## rhombohedral CMoTi (R3m), (11-20)-oriented surface, 9.1 Å film
PBEsol+DMFT results
largest screened d-shell local moment in the paramagnetic phase: 0.177 μ_B
max. d-shell μ_inst: 1.762 μ_B
QP mass enhancement: 1.130

## HgZn4Te5 (Imm2)
r2SCAN+rVV10 results
cell volume per atom: 29 Å³/atom

## trigonal Au2CuNi3Sn6 (P-3m1)
r2SCAN results
density of states within about 0.4 eV of the Fermi energy: 0.408 states/eV per atom

## tetragonal ordered Cs0.5Rb0.5HCl2 (I422)
PBEsol results
remark: doubtful
directionally averaged hole effective mass (harmonic mean): 1.366 m_e